Simulation summary

Experiment gives MoN (hexagonal) a density of 9.2 g/cm³ (298 K). MoN [R3m] was studied in r2SCAN, where its crystallographic density Dx equals 9.143 g cm⁻³, its avg. NN distance rNN equals 2.149 Å, its lattice constant a equals 2.847 Å, its lattice parameter c equals 17.07 Å and its mean Mo-site bond distance (CN = 6) equals 2.174 Å. Within r2SCAN, CsSe₄TeTl [Cm] is found to have a crystallographic density Dx of 5.468 g cm⁻³, an avg. NN distance rNN of 2.736 Å, a lattice constant a of 11.21 Å, a lattice parameter b of 9.037 Å, a lattice parameter c of 5.213 Å and a lattice parameter β (conventional cell) of 116.1 deg. MnIrPtAu [Pmmm] was studied in r2SCAN (remark: not the ground state), where its crystallographic density Dx equals 17.49 g cm⁻³, its avg. NN distance rNN equals 2.765 Å, its lattice constant a equals 3.877 Å, its lattice parameter b equals 3.944 Å, its lattice parameter c equals 3.970 Å and its mean Mn-site bond distance (CN = 12) equals 2.779 Å. the cesium rubidium bromide CsRbBr₂ [P3̄m1] (periodic 2/2 multilayer) was studied in r2SCAN, where its crystallographic density Dx equals 3.498 g cm⁻³, its avg. NN distance rNN equals 3.545 Å, its lattice constant a equals 4.875 Å, its lattice parameter c equals 17.44 Å, its average nearest-neighbor distance around Cs (CN = 6) equals 3.620 Å and its average nearest-neighbor distance around Rb (CN = 6) equals 3.502 Å. Within PBEsol, BeCdSeTe [Cc] is found to have a crystallographic density Dx of 5.587 g cm⁻³, an avg. NN distance rNN of 2.391 Å, a lattice constant a of 8.331 Å, a lattice parameter b of 8.330 Å, a lattice parameter c of 6.910 Å and a lattice parameter β (conventional cell) of 125.6 deg. Cd₄SeTe₅Zn₂ [P3m1] was studied in r2SCAN, where its crystallographic density Dx equals 5.634 g cm⁻³, its avg. NN distance rNN equals 2.693 Å, its lattice constant a equals 4.477 Å, its lattice parameter c equals 22.03 Å and its mean Zn-site bond distance (CN = 4) equals 2.668 Å. Within r2SCAN, the Hf-Ag-Sn compound HfAgSn [P6₃mc] is found to have a crystallographic density Dx of 11.07 g cm⁻³, an avg. NN distance rNN of 2.847 Å, a lattice constant a of 4.713 Å, a lattice parameter c of 6.315 Å and a mean Hf-site bond distance (CN = 14) of 3.148 Å. Within r2SCAN, Cd₃HgSTe₃ [P3m1] is found to have a crystallographic density Dx of 6.043 g cm⁻³, an avg. NN distance rNN of 2.728 Å, a lattice constant a of 4.523 Å, a lattice parameter c of 14.78 Å and a mean Cd-site bond distance (CN = 4) of 2.760 Å.